Simulation summary

K2NbCl6 (potassium hexachloroniobate(IV)) in P4/mnc | r2SCAN+rVV10 (remark: may be too low, without LO-TO splitting) | ω_max: 363 cm-1
Ca2ZnWN4 in Pmn21 | hybrid DFT (HSE06) | ε_∞: 4.90 | RI: 2.21 | n_max − n_min: 0.169 | reflectance in the transparent region below the gap: 0.143 | electronic polarizability: 16.3 Å³ per formula unit